Calculated properties

orthorhombic hafnium molybdenum nitride HfMoN$_2$ [Pnma] by DFT-r2SCAN → mean atomic volume 10.8 Å3/atom
SrPd2In [R-3m], (11-20) surface, 11.5 Å film by SevenNet-0 (machine-learned potential) → surface energy σ 0.72 J m-2
(100) monoclinic ordered Cs$_{0.6}$Rb$_{0.4}$I surface [C2/m], 22.9 Å thick film by r²SCAN+rVV10+SOC (remark: doubtful: it includes the strain energy of another functional's geometry) → surface energy σ 0.28 J m-2
(100) tetragonal UAsS surface [P4/nmm], 3.8 Å thick film by DFT (LDA) → magnetic moment per atom 0.33 μB/atom
(100) monoclinic calcium yttrium zirconium nitride CaY$_3$Zr$_2$N$_6$ surface [C2/m], 14.2 Å thick film by DFT-HSE06 → electronic DOS in a window of about ±0.2 eV centered on the Fermi energy 0.103 states/eV per atom
orthorhombic Ba$_2$Ag$_2$AsSb [Amm2] by DFT-r2SCAN → mean atomic volume 29.9 Å3/atom
triclinic WTlOBr$_4$ [P$\bar{1}$], N on the O site, 1 in every 4 substituted by DFT-HSE06 → electronic DOS in a window of about ±0.4 eV centered on the Fermi energy 0.459 states/eV per atom
TaSe2 [Cmce], sheet, 1 layer by HSE06+D3(BJ) → calculated band gap 0.00 eV; vs expt.: bulk TaSe2 (2H, P63/mmc): band gap = 0 eV (a metal, no gap)
(110) cubic strontium lanthanum gold germanide SrLaAuGe surface [F$\bar{4}$3m], 7.9 Å thick film by DFT-PBEsol → vacuum work function 3.13 eV
orthorhombic PuPt intermetallic [Cmcm] by DFT-PBEsol → a 3.834 Å, b 10.63 Å, cell parameter along the c axis 4.249 Å, theoretical density 16.84 g/cc, mean NN distance 2.858 Å, separation of the closest pair of atoms 2.830 Å
Mo4Al3 [I4/mmm], W substituting for Mo (next to 6 Al and 8 Mo), 1 in 20 by DFT-r2SCAN → a 3.234 Å, cell parameter along the c axis 20.48 Å, mean dopant-site bond length (CN = 14) 2.888 Å, ΔV$_{atom}$/V$_{atom}$ 0.039 %
HfSn$_4$S$_9$Se, neutral S vacancy defect (site 2 of 9) in a sheet, 30-atom supercell by N12-SX → CBM depth below vacuum 4.83 eV